Calculated properties

compound	space group	theory	result
C4H4N8	P21/c	r2SCAN+rVV10	computed least direct gap 2.56 eV
H4 K2 Li1 Rb1	Cmcm	DFT-HSE06	computed least direct gap 4.37 eV; computed band gap with spin-orbit coupling 4.34 eV
Ge1 H1 Se1	Immm	DFT-HSE06	computed least direct gap 1.34 eV; computed band gap with spin-orbit coupling 1.24 eV
K2 O4 Pu1 Sr1	P2/m	DFT-HSE06	computed least direct gap 3.47 eV
Al2 Bi2 Cs2 O7	P-3m1	DFT-HSE06	computed least direct gap 4.73 eV; computed band gap with spin-orbit coupling 4.65 eV; computed least direct gap with spin-orbit coupling 4.67 eV
C14H13ClN2PdS	P-1	r2SCAN+rVV10	computed least direct gap 1.63 eV
lithium cadmium borate (LiCdBO3)	P-6	DFT-HSE06	computed least direct gap 4.19 eV; computed band gap with spin-orbit coupling 3.88 eV
As2 Ga1 Li1 Rb2	Ibam	DFT-HSE06	computed least direct gap 1.84 eV; computed band gap with spin-orbit coupling 1.74 eV
C5H3Cl2HgI2N	C2/c	r2SCAN+rVV10	computed least direct gap 2.72 eV; computed band gap with spin-orbit coupling 2.34 eV
As6 Ba3 Ge4	P21/m	r2SCAN+rVV10	computed least direct gap 0.59 eV
Ce1 Pb1 S4 Tl2	P2/m	r2SCAN+rVV10	computed least direct gap 0.31 eV; computed band gap with spin-orbit coupling 0.11 eV
As2 Ca1 Li4	R-3m	DFT-HSE06	computed least direct gap 2.44 eV; computed band gap with spin-orbit coupling 1.46 eV
Si4 Sr3	P42/mnm	DFT-r2SCAN	computed least direct gap 0.23 eV
Ba2 Cu1 O7 Si2	P-421m	DFT-HSE06	computed least direct gap 3.93 eV
K1 Pu1 Se4	P4/nbm	DFT-HSE06	computed least direct gap 1.80 eV
Ni2 Pt1 Rb2 Se4	Fmmm	DFT-HSE06	computed least direct gap 1.98 eV; computed band gap with spin-orbit coupling 1.72 eV; computed least direct gap with spin-orbit coupling 1.91 eV